First-principles data

formula	symmetry	case	theory	result
Ba1 Eu2 O6 W1	R-3, no. 148	-	PBE+U	lattice constant a 6.273 Å; lattice constant c 14.61 Å
Co9 Mg2 Tb1	P6<sub>3</sub>/mmc, no. 194	-	PBE	lattice constant a 4.892 Å; lattice constant c 15.65 Å
Hf3 Nb1 S8	P2/m, no. 10	+1.5% uniaxial strain along [010]	r2SCAN+D3(BJ)	lattice constant a 6.154 Å; lattice constant b 3.603 Å; lattice constant c 11.69 Å; density 5.670 g/cm³; mean distance to the nearest neighbour 2.511 Å; shortest distance from Hf to its first shell of neighbours 2.519 Å
C5 Ge1 Si4 Sn2	P3m1, no. 156	-	rev-vdW-DF2	lattice constant a 3.173 Å; lattice constant c 19.19 Å; density 4.787 g/cm³; mean distance to the nearest neighbour 1.995 Å; shortest distance from Sn to its first shell of neighbours 2.069 Å; longest distance from Sn to its first shell of neighbours 2.286 Å
Cr3 N4 Zr1	Cmmm, no. 65	-	PBE	lattice constant a 5.995 Å; lattice constant b 8.555 Å; lattice constant c 3.076 Å; density 6.383 g/cm³; mean distance to the nearest neighbour 2.105 Å; shortest distance from N to its first shell of neighbours 2.059 Å
ordered Sn<sub>0.5</sub>Ge<sub>0.5</sub>Bi<sub>2</sub>Te<sub>4</sub>	-	free-standing 2D crystal, +1.5% uniaxial strain in its plane, at right angles to a shortest lattice vector	PBE	lattice constant a 4.398 Å; lattice constant b 7.778 Å; mean distance to the nearest neighbour 3.076 Å; height between the outermost atoms 11.15 Å; shortest distance from Bi to its first shell of neighbours 3.069 Å; longest distance from Bi to its first shell of neighbours 3.359 Å
Al1 As7 In6	Cm, no. 8	-1.6% uniaxial strain along [100]	r2SCAN	lattice constant a 18.32 Å; lattice constant b 4.300 Å; lattice constant c 10.47 Å; density 5.361 g/cm³; mean distance to the nearest neighbour 2.585 Å; shortest distance from In to its first shell of neighbours 2.625 Å
Al1 C1 Na3 Se1	Ima2, no. 46	-	PBEsol	lattice constant a 5.732 Å; lattice constant b 12.68 Å; lattice constant c 6.587 Å; density 2.594 g/cm³; mean distance to the nearest neighbour 2.429 Å; shortest distance from Se to its first shell of neighbours 2.683 Å
O4 Si1 Ti1	Cmmm, no. 65	-	LDA	lattice constant a 6.194 Å; lattice constant b 6.242 Å; lattice constant c 2.770 Å; density 4.340 g/cm³; mean distance to the nearest neighbour 1.813 Å
ordered Ni<sub>2</sub>Ge<sub>0.25</sub>Si<sub>0.75</sub>	Imm2, no. 44	at 4 GPa	PBEsol	lattice constant a 3.875 Å; lattice constant b 9.810 Å; lattice constant c 6.719 Å; density 8.146 g/cm³; mean distance to the nearest neighbour 2.299 Å; shortest distance from Ni to its first shell of neighbours 2.209 Å
ordered In<sub>0.5</sub>Ga<sub>0.5</sub>N	R-3m, no. 166	-	PBEsol	lattice constant a 3.138 Å; lattice constant c 15.45 Å; density 8.035 g/cm³; mean distance to the nearest neighbour 2.189 Å; shortest distance from Ga to its first shell of neighbours 2.154 Å; longest distance from Ga to its first shell of neighbours 2.154 Å
Hf2 Se5 Te1 Zr1	Cm, no. 8	+3% biaxial strain in the (100) plane	PBE+D3(BJ)	lattice constant a 13.77 Å; lattice constant b 3.856 Å; lattice constant c 9.256 Å; density 6.884 g/cm³; mean distance to the nearest neighbour 2.685 Å; shortest distance from Se to its first shell of neighbours 2.642 Å